## 2H-zinc monosulfide, sheared by +3% between the [0001] and [11-20] axes
PBEsol results
energy relative to the unstrained cell: 1.527 meV/atom
shear stress: 0.850 GPa

## monoclinic Ba<sub>2</sub>SrCaS<sub>4</sub> (No. 10), +2.25% [100] uniaxial strain
r2SCAN results
energy relative to the unstrained cell: 3.011 meV/atom
uniaxial stress, positive in tension: 1.482 GPa

## orthorhombic W<sub>5</sub>Ag (No. 65), +1% isotropic strain within the (001) plane
MACE-MPA-0 (machine-learned potential) results
energy relative to the unstrained cell: 3.993 meV/atom
mean in-plane stress, positive in tension: 3.819 GPa

## tetragonal ordered Hg<sub>0.5</sub>Zn<sub>0.5</sub>Te (No. 115), +3% isotropic strain within the (001) plane
PBEsol results
energy relative to the unstrained cell: 8.166 meV/atom
mean in-plane stress, positive in tension: 1.386 GPa